DFT results

[ωB97X-D3(BJ)] gaseous In(SiH3)2⁻, singlet, anion of: bis(silyl)indium: In–Si distance (center to ligand) = 2.690 angstrom, θ(Si–In–Si) = 83 degrees